compound	space group	functional	result
Ge₆S₂Se₃Te	C2/m, #12	PBEsol	Voigt–Reuss–Hill shear modulus 37.46 GPa; polycrystalline Young's modulus (Hill) 89.06 GPa; Poisson's ratio from the Hill-averaged bulk and shear moduli 0.189; longitudinal wave velocity of the polycrystalline aggregate 4.207 km s⁻¹; isotropic aggregate VS 2.606 km s⁻¹; elastic-constant Debye temperature TD 306.8 K
Ni₂CuGa	P4/mmm, #123	PET-OMat-S (machine-learned potential)	Voigt–Reuss–Hill shear modulus 72.60 GPa; polycrystalline Young's modulus (Hill) 190.1 GPa; C11 242.6 GPa; C12 112.8 GPa; C13 143.6 GPa; C33 210.8 GPa
Ti₂TaAl₅	Pmmm, #47	MACE-MPA-0 (machine-learned potential)	Voigt–Reuss–Hill shear modulus 73.39 GPa; polycrystalline Young's modulus (Hill) 186.4 GPa; Poisson's ratio from the Hill-averaged bulk and shear moduli 0.270; longitudinal wave velocity of the polycrystalline aggregate 6.611 km s⁻¹; isotropic aggregate VS 3.710 km s⁻¹; elastic-constant Debye temperature TD 487.6 K
Mg₂Zn₃Se₃Te₂	Cm, #8	MACE-MPA-0+D3(BJ) (machine-learned potential)	Voigt–Reuss–Hill shear modulus 18.38 GPa; polycrystalline Young's modulus (Hill) 49.22 GPa; Poisson's ratio from the Hill-averaged bulk and shear moduli 0.339; longitudinal wave velocity of the polycrystalline aggregate 4.032 km s⁻¹; isotropic aggregate VS 1.991 km s⁻¹; elastic-constant Debye temperature TD 223.5 K